{"compound": "TiSi2", "space_group": "Cmcm, orthorhombic", "system": "vacant Si site (Va_{Si})", "method": "r2SCAN + transition-state theory with r2SCAN vibrations", "remark": "this method missed its lab check on diffusion in compounds", "log10 of the defect diffusion coefficient along the a axis in cm²/s at 300 °C": -10.1}
{"compound": "Hf2Si", "space_group": "I4/mcm, tetragonal", "system": "vacant Si site (Va_{Si})", "method": "r2SCAN + transition-state theory with r2SCAN vibrations", "remark": "this method missed its lab check on diffusion in compounds", "log10(D_defect,c / cm² s⁻¹) at 300 °C": -16.2}
{"compound": "surface vacancy V_Al on Al/Au-terminated AuAl(10-1) (P21/m phase)", "system": "cut: ideal, termination: lowest energy, cell angle β: 92°", "method": "RPBE + transition-state theory with r2SCAN vibrations", "remark": "the same calculation in r2SCAN missed its lab check on pure metals' adatoms; a lower path may exist; a lower form of the defect may exist; may depend on the cell's size; this ideal face wouldn't be stable in equilibrium", "log10 of the defect diffusivity along [010] in cm²/s at 300 °C": -5.4, "common logarithm of the surface mass-transport product δD (cm³/s) for diffusion along [010] in stoichiometric material at 100 °C": -21.9, "common logarithm of the surface mass-transport product δD (cm³/s) for diffusion along [010] in stoichiometric material at 300 °C": -17.6, "common logarithm of the surface mass-transport product δD (cm³/s) for diffusion along [010] in stoichiometric material at 400 °C": -16.4}
{"compound": "CoSi2", "space_group": "Fm-3m, cubic", "system": "Co self-interstitial (Co_{i})", "method": "PBEsol + transition-state theory with r2SCAN vibrations", "remark": "the same calculation in r2SCAN missed its lab check on diffusion in compounds; the vibrations may not be converged with the k-points", "lg D of the migrating defect, D in cm² s⁻¹, 300 °C": -24.1}
{"compound": "NiSi", "space_group": "Pnma", "system": "Si on Ni's site paired with one Ni vacancy", "method": "RPBE + transition-state theory with r2SCAN vibrations", "remark": "the same calculation in r2SCAN missed its lab check on diffusion in compounds; a lower path may exist", "log10(D_defect,c / cm² s⁻¹) at 300 °C": -19.0}
{"compound": "VSi2", "space_group": "P6222", "system": "Si vacancy", "method": "r2SCAN + transition-state theory with r2SCAN vibrations", "remark": "this method missed its lab check on diffusion in compounds", "log10 of the basal-plane defect diffusion coefficient in cm²/s at 300 °C": -7.9}
{"compound": "Al2Sc", "space_group": "Fd-3m", "system": "Al on Sc's site paired with one Sc vacancy", "method": "r2SCAN + transition-state theory with r2SCAN vibrations", "remark": "this method missed its lab check on diffusion in compounds", "lg D of the migrating defect, D in cm² s⁻¹, 300 °C": -13.7}
{"compound": "ruthenium adatom on the Si termination of CsCl-type RuSi(210)", "system": "without reconstruction, thermodynamically most stable termination", "method": "r2SCAN + transition-state theory with r2SCAN vibrations", "remark": "this method missed its lab check on pure metals' adatoms; uses lower magnetic states in which it wasn't relaxed; this ideal face wouldn't be stable in equilibrium", "log10 of the defect diffusivity along [001] in cm²/s at 300 °C": -13.7, "common logarithm of the surface mass-transport product δD (cm³/s) for diffusion along [001] in stoichiometric material at 100 °C": -41.7, "common logarithm of the surface mass-transport product δD (cm³/s) for diffusion along [001] in stoichiometric material at 300 °C": -30.4, "common logarithm of the surface mass-transport product δD (cm³/s) for diffusion along [001] in stoichiometric material at 400 °C": -27.3}